{"formula": "cubic BaZrO3", "sg": "Pm-3m", "case": "at 6 GPa", "xc": "PBE", "electron effective mass m* [m_0]": 0.48}